First-principles data

TiTa5Nb6 (space group Immm) by r²SCAN => formation energy per atom 0.0 eV per atom
C9H11BrN2O4 (space group P2_1) by r2SCAN+rVV10 => formation energy per atom -0.3 eV per atom
K3Pu2ZrTe6 (space group C2/m) by r2SCAN+rVV10 => formation energy per atom -1.4 eV per atom
ordered Cs0.6Li0.4Br (space group Imm2) by r2SCAN+rVV10 => formation energy per atom -1.9 eV per atom
Cs2LiAcBr6 (space group P2_1/c) by r2SCAN+rVV10 => formation energy per atom -2.1 eV per atom
Sr3Mg2In3 (space group Cmcm) by r²SCAN => formation energy per atom -0.4 eV per atom
Rb2K3IO6 (space group C2/m) by r²SCAN => formation energy per atom -1.3 eV per atom
La3Pd12Ga (space group P4/mmm) by r²SCAN => formation energy per atom -0.7 eV per atom
Mg3Ag4Ga (space group R-3m) by r²SCAN => formation energy per atom -0.2 eV per atom
La2Ge9 (space group Pmmn) by r²SCAN => formation energy per atom -0.3 eV per atom
Cs2TlAlF6 (space group Fm-3m) by r²SCAN => formation energy per atom -3.2 eV per atom
CrCmTeO6 (space group P-31c) by r2SCAN+U => formation energy per atom -2.3 eV per atom
KCaSmBr6 (space group P-31c) by r2SCAN+rVV10 => formation energy per atom -2.2 eV per atom
ZrCrPd14 (space group P4/mmm) by r²SCAN => formation energy per atom -0.3 eV per atom
AgSc2InTe4 (space group Cmcm) by r2SCAN+rVV10 => formation energy per atom -0.9 eV per atom
HfCu6Al6 (space group Immm) by r²SCAN => formation energy per atom -0.3 eV per atom